First-principles data

GeS, sheet, +1% biaxial strain in its plane by DFT-PBE (remark: doubtful: it relaxed to a cell whose proportions differ from the given one's by over 8%) => E_vac − E_CBM 3.31 eV
ZrVN₂ [P-3m1, trigonal] by DFT-HSE06 => calculated E_gap 0.00 eV
NbMoS₃Se [P3m1, trigonal], (10-10) in-plane biaxial strain of -2.4% by rev-vdW-DF2 => volume per atom 18.4 Å³/atom
B2 CoTi [Pm-3m] by DFT-PBE => crystallographic density Dx 6.670 g/cm³, mean nearest-neighbour (NN) spacing 2.585 Å, unit-cell edge length a 2.985 Å, mean distance between the titanium site and the 8 closest atoms 2.585 Å; vs measured: a = 2.994 Å (bcc, 298 K)